α-cristobalite SiO2(101) with 4.9 single silanols per nm², reaction O-H* + Ru(PhEt)(Et-chd) → O-Ru(PhEt)(Et-chd·H)* (Ru(PhEt)(Et-chd) = (1-ethyl-1,4-cyclohexadiene)(ethylbenzene)ruthenium), 1.63 nm² cell, gas at 10 Pa by transition-state theory on rev-vdW-DF2//r2SCAN+rVV10 (remark: this method missed its lab check on sticking probabilities; a lower path may exist; the product can fall back, so it assumes a further step that takes 1 s) → lg(r_net / s⁻¹) per site, competing pathways excluded, T = 150 °C -12.6, lg(r_net / s⁻¹) per site, competing pathways excluded, T = 250 °C -13.2, lg(r_net / s⁻¹) per site, competing pathways excluded, T = 350 °C -13.6, lg(r_net / s⁻¹) per site, competing pathways excluded, T = 450 °C -13.9
amorphous HfO2 with 6.7 OH per nm², reaction O-H* + Y(MeCp)3 → O-Y(MeCp)2* + MeCpH (Y(MeCp)3 = tris(methylcyclopentadienyl)yttrium) at a full inhibitor layer of butanethiol (bound by BuSH + OH* → C4H9S* + H2O; 3.3 per nm²), 1.19 nm² cell by rev-vdW-DF2//r2SCAN+rVV10 (remark: not checked against measurements; a spectator ligand has slipped on or left its metal; a surface atom is drawn up, over an unknown barrier; one patch of a glass that a learned potential made) → reaction energy with the products still adsorbed, referenced to the separated reactants 0.88 eV
bare Ru(10-10), MoO2Cl2 adsorbed on a full inhibitor layer of aniline (bound by aniline → C6H6N* + ½ H2; 3.3 per nm²), 0.92 nm² cell, gas at 10 Pa by transition-state theory on r2SCAN+rVV10 (remark: not checked against measurements; r2SCAN+rVV10's magnetism here may be an artefact; the inhibitors move aside, over an unknown barrier; with estimated vibrations) → log10(equilibrium coverage) of the molecularly adsorbed species at 400 °C, as a fraction of sites and with reactions neglected -5.8
clean W(110), reaction Ru(EtCp)2 → C14H17Ru* + H* (by C-H scission; Ru(EtCp)2 = bis(ethylcyclopentadienyl)ruthenium) at a full inhibitor layer of butanethiol (bound by BuSH → C4H9S* + ½ H2; 6.1 per nm²), 1.48 nm² cell by rev-vdW-DF2//r2SCAN+rVV10 (remark: not checked against measurements; from a constrained structure, not a true saddle) → apparent activation energy relative to the separated reactants 5.84 eV, activation barrier from the adsorbed state 6.24 eV, increase in TS energy caused by the inhibitor, relative to the uninhibited surface, each at its best site 9.29 eV